Computed values

* ordered Al₀.₂₅In₀.₇₅Se [No. 8]: LDA (remark: doubtful: it includes the strain energy of another functional's geometry) energy of mixing ΔE_mix (reference states: InSe and AlSe, both in space group R3m) 1.31 meV atom⁻¹